Crystal	Space group	Case	Method	Remark	Result
one Cd atom on free-standing graphene with a four-atom vacancy (one C plus its three nearest neighbours removed) whose 6 rim atoms each carry one H	-	-	r²SCAN+rVV10	not checked against measurements; assumes that the spin changes freely	permeation barrier across the sheet, referenced to the landing site 2.49 eV
6-atom Ru cluster on β-Si3N4(10-10) with 4.5 NH2 and 4.5 NH per nm²	-	lowest form found, unreacted with the surface	rev-vdW-DF2	the same calculation in r2SCAN+rVV10 missed its lab check; rests on an intact structure that is metastable against reacting with the surface	reaction energy for dissociation into adsorbed fragments of 3 and 3 atoms 6.08 eV
gaseous Te(nPr)2	-	-	PBE0-D3(BJ)	-	permanent electric dipole moment 1.69 D; HOMO level -5.61 eV; calculated ΔE_HOMO-LUMO 5.17 eV; E_ZPVE 493.4 kJ mol⁻¹; entropy at 298 K and standard pressure 426 J/(mol K); wavenumber of the strongest IR-active mode in the harmonic approximation 3118 cm⁻¹
Mo atom inserted into amorphous Ga2O3	-	charge 0, mean over cells' lowest sites	r²SCAN+rVV10 on r²SCAN geometries	not checked against measurements; a learned potential made the glass; charge or spin leaves the guest in some cells	E_sol vs. bulk Mo 0.86 eV; solution energy relative to a free Mo atom -5.12 eV
the aqueous conversion of [Ce(H2PO4)(H2O)8]³⁺ (tricapped trigonal prismatic, singlet, ligand bound by 1 phosphoryl O, protonated at phosphoryl O ×2) to [Ce(H2PO4)(H2O)7]³⁺ (square antiprismatic, singlet, ligand bound by 1 phosphoryl O, protonated at phosphoryl O ×2)	-	balanced by liquid water; ligand, in any protonation state: phosphate	r²SCAN-D4/SMD//B3LYP-D4 with no outer waters	not checked against measurements	standard Gibbs free energy change at 25 °C -1.4 kJ mol⁻¹
pristine am-InGaZnO4 surface	-	C atom (bonded to 3 H and N; C-N 1.44 Å; one of 7 alike) of intact adsorbed Sn(NMe2)4, coverage 0.86 per nm²	HSE06 ΔSCF on r²SCAN+rVV10 geometries	not checked against measurements; one small patch, and a learned potential made the glass	C 1s CLS w.r.t. C coordinated to 3 H and 1 N in a free Sn(NMe2)4 molecule 0.59 eV
lone Cu adatom on Cu(100) strained biaxially by +1.5%	-	-	transition-state theory on PBEsol with r²SCAN+rVV10's prefactor	not checked against measurements	k_hop per path along the easiest direction (T = 25 °C) 21 s⁻¹; k_hop per path along the easiest direction (T = 100 °C) 3900 s⁻¹; k_hop per path along the easiest direction (T = 250 °C) 1.5e+06 s⁻¹; k_hop per path along the easiest direction (T = 400 °C) 3.9e+07 s⁻¹
a-InGaO (In:Ga = 3:1)	-	In atom (bonded to 6 O; 3.86 Å from the defect) at interstitial H (charge +1; as a hydroxyl; nearest metals In at 2.5 Å, In at 2.7 Å, In at 2.7 Å, In at 2.9 Å and In at 3.0 Å)	LAK on r²SCAN geometries	such values missed their lab check, which had only other elements; a learned potential made the glass; includes a lasting rearrangement of the glass	quadrupole coupling constant C_Q of ¹¹⁵In -134 MHz
gaseous In(O)Me	-	name: methyloxoindium	ωB97M-V//ωB97X-D3(BJ)	-	In 5s AO contribution to the excess-electron MO (optimized anion) 31 %; In 5p AO contribution to the excess-electron MO (optimized anion) 27 %; C 2p AO contribution to the excess-electron MO (optimized anion) 13 %; O 2p AO contribution to the excess-electron MO (optimized anion) 12 %; proportion of the added electron's orbital lying outside the occupied shells of the free atoms at the optimized anion geometry 10 %; root-mean-square orbital radius r_rms of the excess electron (relaxed anion) 2.2 Å
4H-SiC	P63mc	P on Si's site next to interstitial H, on the hexagonal site of Si, net spin 0 μB at charge +2 and 1 μB at charge +1, in a metastable form at charge +2	r²SCAN	one charge is never the lowest (negative U); the pair isn't bound at some charges; such values missed their lab check	E_rel (q = +2, from the q = +1 geometry) 1.22 eV
amorphous-phase ZrO2	-	reaction Zr-O + NH3 → Zr-NH2 + H-O of one molecule with one Zr-O bond, at one 2.02 Å bond picked for a low transition state, with the attacked Zr bonded to 6 O, and the leaving O to 3 Zr at angles of 130° and 132° to the bond	PBE0-D3(BJ) on r²SCAN+rVV10 geometries	the same calculation in r2SCAN+rVV10 missed its lab check on reaction energies; a learned potential made the glass; other bonds change too; the search is unsure in glasses with a metal; the attacked bond doesn't fully break	ΔE_rxn (vs. free molecule + empty glass, negative = favourable) 0.33 eV
gaseous tris(cyclopentadienyl)scandium (ScCp3)	-	Sc atom (bonded to 15 C), isolated molecule	RPBE ΔSCF on r²SCAN+rVV10 geometries	its lab check passed, but lacked some of these elements; its calibration, in a metal, may not carry over; less sure for a transition metal in a compound	Sc 2p3/2 photoelectron peak position on a vacuum-referenced binding-energy scale calibrated with one experimental line 405.54 eV
B1-phase AlN with Y occupying 33.3% of cation sites	-	stress-free, one quasi-random Al32Y16N48 cell	DFT-LDA	the same calculation in r2SCAN+rVV10 missed its lab check	relative energy (wurtzite phase = 0) 211.7 meV per formula unit
trigonal yttrium oxyfluoride	-	Mg_Y defect	DD-RSH-CAM	the carriers may be the host's own; a charge may not be stable; the host's gap may be too wide; this method missed its lab check	(2+/1+) thermodynamic transition level above the valence band edge 2.26 eV; (2+/1+) thermodynamic transition level below the conduction band edge 6.26 eV
a-InGaZnO (In:Ga:Zn = 2:3:1)	-	O atom (bonded to 1 In and 2 Ga at 1.81 to 2.16 Å), defect-free, quenched sample 2	r²SCAN with semicore states	such values missed their lab check; a learned potential made the glass	¹⁷O quadrupole coupling constant (C_Q) 4.20 MHz
a-InGaZnO (In:Ga:Zn = 5:1:3)	-	O atom (bonded to 2 In and 2 Zn; 3.80 Å from the defect) at interstitial H (charge -1; as H on metal; nearest metals In at 1.8 Å, In at 2.3 Å, In at 2.4 Å, Zn at 2.7 Å and In at 3.4 Å)	r²SCAN	not checked against measurements; a learned potential made the glass; usually not the lowest form at this charge; includes a lasting rearrangement of the glass; without the cell's charged background, about 0.2 eV higher per unit of positive charge; with the core hole its sign may differ	initial-state O 1s binding energy relative to the average for oxygen in the defect-free film 0.22 eV; change in the atom's initial-state O 1s binding energy on introducing the defect -0.17 eV
Hf(OEt)4 adsorbed on TiN(111), with a full layer of O in the places of the next N, and H on one O in three	-	coverage 0.62 per nm², intact	r²SCAN+rVV10	an idealized termination; at best metastable, as a reacted form is lower in r2SCAN+rVV10	E_def(surface) 0.90 eV; adsorbate preparation energy 1.08 eV; interaction energy between the deformed adsorbate and the deformed surface -4.61 eV; E_c^nl contribution to E_ads -0.87 eV
one adsorbed Mo atom on an Ir(111) substrate	-	-	GGA-PBEsol	the same calculation in r2SCAN+rVV10 missed its lab check on metal adatoms	adatom adsorption energy, E_ads = E(slab+atom) − E(slab) − E(atom) -5.839 eV
the product complex of the gas-phase ligand exchange MoCl5 + Zn(C2H5)2 → Mo(C2H5)Cl4 + Zn(C2H5)Cl	-	doublet	PW6B95-D3(BJ)//ωB97X-D3(BJ)	not checked against measurements	H_rel (298 K, separated reactants as zero) -183.9 kJ mol⁻¹
ion-pair production in the gas phase (e + FeCl(CO) → CO⁺ + FeCl⁻ + e)	-	-	r²SCAN-D4//ωB97X-D3(BJ)	not checked against measurements	0 K thermochemical threshold energy 14.30 eV
reaction of the HF2⁻ anion with VO(OH)2–OVO(OH)2 (model compound for V2O5) that cleaves the V–O linkage in water	-	3 further explicit waters, etchant at 1 mol/L, a path on which the metal first binds the new group	ωB97M-V/SMD//B3LYP-D4	this method missed its lab check; the metal has fewer neighbors than in many solids, so may react far more easily than its film; the metal may hold too few waters; ωB97M-V's barriers on metals are below measured ones; forms with a further bridge, which can be much lower, were left out	free energy of activation ΔG_act (25 °C, max. rise from reactants or any prior minimum) 42.6 kJ mol⁻¹; log10 k (Eyring, per bond, k in s⁻¹, 25 °C, 1 M etchant) 5.3
otherwise H-covered Si(001)-2×1, with its top layer of Ge	-	reaction PHC(CH3)3* → PH2* + CH2C(CH3)2(g) (β-hydride elimination; the group's β H atom goes to the P atom that bore the alkyl) at the two atoms of one dimer (Ge-PHC(CH3)3 and Ge-H), 2.36 nm² cell	r²SCAN+rVV10	not checked against measurements	reaction energy to the separated products 1.16 eV; E_rxn, adsorbed final state, no desorption 0.96 eV; product desorption energy 0.21 eV
the reaction TiF* + H* → Ti* + HF* on Al-terminated γ-TiAl(110)	-	-	harmonic transition-state theory on RPBE//rev-vdW-DF2	the saddle is only one stage's, and another may be higher; DFT didn't follow the whole path	log10 k_b (s⁻¹ per site, unit coverages) at 300 °C 12.0
reaction NbF5(g) + SiHCl3(g) → Nb(SiCl3)F4(g) + HF(g)	-	-	ωB97M-V//ωB97X-D3(BJ)	not checked against measurements	enthalpy of activation at 298 K (singlet pathway, from separated reactants) 172.0 kJ mol⁻¹